Calculated properties

We ran LAK on r²SCAN geometries on an O atom (bonded to 3 In and 1 Zn; 3.68 Å from the defect) at an O vacancy (charge 0; the missing O was bonded to 3 In; nearest metals In at 1.5 Å, In at 2.2 Å, In at 2.6 Å, In at 3.5 Å and Zn at 3.5 Å) in amorphous oxide with a metal composition of In:Ga:Zn = 5:1:6 (remark: such values missed their lab check; a learned potential made the glass; includes a lasting rearrangement of the glass) and found that its quadrupole coupling C_Q of ¹⁷O is 3.14 MHz.

When an O atom (bonded to 2 Ga and 1 Zn; 2.50 Å from the defect) at interstitial H (charge -1; as a hydroxyl; nearest metals Zn at 2.5 Å, Zn at 2.6 Å, In at 2.8 Å, Ga at 2.9 Å and Zn at 3.1 Å) in underdense amorphous InGaZnO₄ of density 5.24 g/cm³ is calculated with LAK on r²SCAN geometries (remark: such values missed their lab check; a learned potential made the glass; the structure isn't a minimum in HSE06; metals trap two of the electrons, and in HSE06 such forms are almost never as stable as charge +1), the quadrupole coupling C_Q of ¹⁷O is 4.81 MHz.

When an O atom (bonded to 3 In; 3.60 Å from the defect) at an O vacancy (charge +2; the missing O was bonded to 2 In and 1 Ga; nearest metals Ga at 2.1 Å, In at 2.4 Å, In at 2.4 Å, Zn at 2.9 Å and In at 3.5 Å) in amorphous In-Ga-Zn oxide (In:Ga:Zn = 10:1:1) is calculated with LAK on r²SCAN geometries (remark: such values missed their lab check; a learned potential made the glass), the quadrupole coupling C_Q of ¹⁷O is 2.26 MHz.

When an O atom (bonded to 2 In, 1 Ga and 1 Zn; 4.00 Å from the defect) at interstitial H (charge -1; as a hydroxyl; nearest metals Ga at 2.4 Å, Ga at 2.7 Å, Ga at 2.7 Å, Zn at 2.7 Å and Zn at 2.7 Å) in amorphous oxide with a metal composition of In:Ga:Zn = 1:3:2 is calculated with LAK on r²SCAN geometries (remark: such values missed their lab check; a learned potential made the glass; metals trap two of the electrons, and in HSE06 such forms are almost never as stable as charge +1; includes a lasting rearrangement of the glass), the quadrupole coupling C_Q of ¹⁷O is -2.77 MHz.

We ran r2SCAN on an O atom (bonded to 4 In; 3.31 Å from the defect) at an O vacancy (charge +2; the missing O was bonded to 2 In and 1 Ga; nearest metals Ga at 2.0 Å, In at 2.5 Å, In at 3.0 Å, In at 3.2 Å and Ga at 3.4 Å) in amorphous indium gallium oxide with an atomic In:Ga ratio of 3:1 (remark: such values missed their lab check; a learned potential made the glass; includes a lasting rearrangement of the glass) and found that its quadrupole coupling C_Q of ¹⁷O is -1.49 MHz and its field-gradient asymmetry η is 0.65.

We ran LAK on r²SCAN geometries on an O atom (bonded to 2 Ga and 1 Zn; 2.70 Å from the defect) at interstitial H (charge -1; as a hydroxyl; nearest metals Ga at 2.4 Å, Zn at 2.6 Å, Zn at 2.7 Å, Zn at 3.1 Å and Ga at 3.2 Å) in amorphous gallium zinc oxide with an atomic Ga:Zn ratio of 2:1 (remark: such values missed their lab check; a learned potential made the glass; metals trap two of the electrons; the sign means little, as η is near 1) and found that its quadrupole coupling C_Q of ¹⁷O is -5.09 MHz.

We ran LAK on r²SCAN geometries on an O atom (bonded to 3 In; 3.34 Å from the defect) at an O vacancy with one H 3.3 Å away (charge -1; as H on metal; the missing O was bonded to 3 In and 1 Zn; the metals nearest to the vacant site are In at 1.8 Å, In at 1.9 Å, In at 2.0 Å, In at 3.4 Å and In at 3.5 Å) in amorphous indium zinc oxide with an atomic In:Zn ratio of 2:1 (remark: such values missed their lab check; a learned potential made the glass; metals trap two of the electrons, and in HSE06 such forms are almost never as stable as charge +1) and found that its quadrupole coupling C_Q of ¹⁷O is 3.12 MHz.

When an O atom (bonded to 3 Ga; 3.66 Å from the defect) at an O vacancy holding one H (charge +1; as H on metal; the missing O was bonded to 3 Ga; nearest metals Ga at 1.9 Å, Ga at 2.2 Å, Ga at 2.2 Å, Ga at 3.2 Å and Ga at 3.4 Å) in amorphous Ga2O3 is calculated with HSE06 on r²SCAN geometries (remark: such values missed their lab check; a learned potential made the glass), the quadrupole coupling C_Q of ¹⁷O is 6.13 MHz.

We ran r2SCAN on an O atom (bonded to 4 In; 2.55 Å from the defect) at interstitial H (charge -1; as H on metal; nearest metals In at 1.8 Å, In at 2.0 Å, In at 3.0 Å, In at 3.4 Å and Ga at 3.5 Å) in amorphous In-Ga oxide (In:Ga = 2:1) (remark: such values missed their lab check; a learned potential made the glass; usually not the lowest form at this charge; includes a lasting rearrangement of the glass) and found that its quadrupole coupling C_Q of ¹⁷O is 1.78 MHz and its field-gradient asymmetry η is 0.78.

We ran HSE06 on r²SCAN geometries on an O atom (bonded to 3 Ga; 2.51 Å from the defect) at interstitial H (charge -1; as H on metal; nearest metals Ga at 1.6 Å, Ga at 1.7 Å, Ga at 2.7 Å, Ga at 3.1 Å and Ga at 3.1 Å) in amorphous indium gallium oxide with an atomic In:Ga ratio of 1:5 (remark: such values missed their lab check; a learned potential made the glass; usually not the lowest form at this charge) and found that its quadrupole coupling C_Q of ¹⁷O is 5.45 MHz.

We ran LAK on r²SCAN geometries on an O atom (bonded to 1 In and 3 Zn at 1.90 to 2.20 Å) in amorphous indium zinc oxide with an atomic In:Zn ratio of 1:2 (quenched structure 5, no defects) (remark: such values missed their lab check; a learned potential made the glass; the sign means little, as η is near 1) and found that its quadrupole coupling C_Q of ¹⁷O is -1.73 MHz.

When an O atom (bonded to 1 Ga and 2 Zn; 3.47 Å from the defect) at an O vacancy (charge +2; the missing O was bonded to 1 Ga and 3 Zn; nearest metals Zn at 2.5 Å, Zn at 2.7 Å, Zn at 2.8 Å, Zn at 2.9 Å and Ga at 3.0 Å) in amorphous gallium zinc oxide with an atomic Ga:Zn ratio of 1:2 is calculated with r2SCAN (remark: such values missed their lab check; a learned potential made the glass; includes a lasting rearrangement of the glass), the quadrupole coupling C_Q of ¹⁷O is 4.94 MHz and the field-gradient asymmetry η is 0.35.